Computed values

At the r²SCAN shifted to the HSE06 gap level, tetragonal BrClF2Sr2 (P4mm) shows a refractive index at long wavelengths of 1.71, an electronic permittivity of 2.92, a refractive index at 589 nm of 1.73, a birefringence at long wavelengths of 0.022, a birefringence at 589 nm of 0.023 and a Abbe number of 52. At the r²SCAN shifted to the HSE06 gap level, trigonal CsO8S2Y (P-3) shows a refractive index at long wavelengths of 1.55, an electronic permittivity of 2.40, a refractive index at 589 nm of 1.56, a birefringence at long wavelengths of 0.013, a birefringence at 589 nm of 0.013 and a Abbe number of 71. At the r²SCAN shifted to the HSE06 gap level, monoclinic O3PbTi (Cc) shows a refractive index at long wavelengths of 2.31, an electronic permittivity of 5.34, a refractive index at 589 nm of 2.42, a birefringence at long wavelengths of 0.132, a birefringence at 589 nm of 0.156 and a Abbe number of 16. In the lab, O3PbTi (P4mm) shows a refractive index of 2.668 (ceramic, at 633 nm) and an electronic permittivity of 7 (300 K). At the r²SCAN+rVV10 shifted to the HSE06 gap level, monoclinic Br4CaGe (C2/m) shows a refractive index at long wavelengths of 2.10, an electronic permittivity of 4.41, a refractive index at 589 nm of 2.19, a birefringence at long wavelengths of 0.083, a birefringence at 589 nm of 0.099 and a Abbe number of 16. According to r²SCAN+U shifted to the HSE06 gap, monoclinic Fe2K2O5Rb4 (C2/m) has a refractive index at long wavelengths of 1.78, an electronic permittivity of 3.17, a refractive index at 589 nm of 1.85, a birefringence at long wavelengths of 0.038, a birefringence at 589 nm of 0.059 and a Abbe number of 14. At the r²SCAN+U shifted to the HSE06 gap level, NaCrAs2O7 (C2) shows a refractive index at long wavelengths of 1.80, an electronic permittivity of 3.24, a refractive index at 589 nm of 1.83, a birefringence at long wavelengths of 0.042, a birefringence at 589 nm of 0.044 and a Abbe number of 40. According to r²SCAN+U shifted to the HSE06 gap, monoclinic B4O12SrTi3 (C2) has a refractive index at long wavelengths of 1.99, an electronic permittivity of 3.97, a refractive index at 589 nm of 1.79, a birefringence at long wavelengths of 0.101, a birefringence at 589 nm of 0.335 and an onset of direct absorption at 1 per μm of 1.58 eV. According to r²SCAN+rVV10 shifted to the HSE06 gap, orthorhombic CuI3Tl2 (Pnnm) has a refractive index at long wavelengths of 2.46, an electronic permittivity of 6.07, a refractive index at 589 nm of 2.63, a birefringence at long wavelengths of 0.053, a birefringence at 589 nm of 0.073 and an onset of direct absorption at 1 per μm of 3.18 eV. At the r²SCAN+rVV10 shifted to the HSE06 gap level, monoclinic HISi2 (P21) shows a refractive index at long wavelengths of 2.37, an electronic permittivity of 5.63, a refractive index at 589 nm of 2.57, a birefringence at long wavelengths of 0.051, a birefringence at 589 nm of 0.171 and an onset of direct absorption at 1 per μm of 2.32 eV. At the r²SCAN+rVV10 shifted to the HSE06 gap level, monoclinic Cl4InK2Na (P2/m) shows a refractive index at long wavelengths of 1.75, an electronic permittivity of 3.05, a refractive index at 589 nm of 1.80, a birefringence at long wavelengths of 0.009, a birefringence at 589 nm of 0.005 and a Abbe number of 21. According to r²SCAN shifted to the HSE06 gap, monoclinic O4TaYb (P2/c) has a refractive index at long wavelengths of 1.95, an electronic permittivity of 3.79, a refractive index at 589 nm of 1.97, a birefringence at long wavelengths of 0.086, a birefringence at 589 nm of 0.090 and a Abbe number of 60. According to r²SCAN+rVV10 shifted to the HSE06 gap, C16H22Cl2N2O6PdS2 (P-1) has a refractive index at long wavelengths of 1.75, an electronic permittivity of 3.05, a refractive index at 589 nm of 1.79, a birefringence at long wavelengths of 0.241, a birefringence at 589 nm of 0.264 and a Abbe number of 25. At the r²SCAN shifted to the HSE06 gap level, orthorhombic O4PdTe (Pbcn) shows a refractive index at long wavelengths of 2.87, an electronic permittivity of 8.24, a refractive index at 589 nm of 2.53, a birefringence at long wavelengths of 0.222, a birefringence at 589 nm of 0.694 and an onset of direct absorption at 1 per μm of 1.24 eV. At the r²SCAN+rVV10 shifted to the HSE06 gap level, monoclinic C7H8N2OS (P21/c) shows a refractive index at long wavelengths of 1.78, an electronic permittivity of 3.17, a refractive index at 589 nm of 1.82, a birefringence at long wavelengths of 0.266, a birefringence at 589 nm of 0.306 and a Abbe number of 24. At the r²SCAN shifted to the HSE06 gap level, monoclinic O3Sr2Zn (C2/c) shows a refractive index at long wavelengths of 1.87, an electronic permittivity of 3.48, a refractive index at 589 nm of 1.90, a birefringence at long wavelengths of 0.046, a birefringence at 589 nm of 0.050 and a Abbe number of 35. According to r²SCAN+rVV10 shifted to the HSE06 gap, triclinic C9H13CuN4S4 (P-1) has a refractive index at long wavelengths of 2.13, an electronic permittivity of 4.55, a refractive index at 589 nm of 2.54, a birefringence at long wavelengths of 0.758, a birefringence at 589 nm of 1.671 and an onset of direct absorption at 1 per μm of 1.48 eV.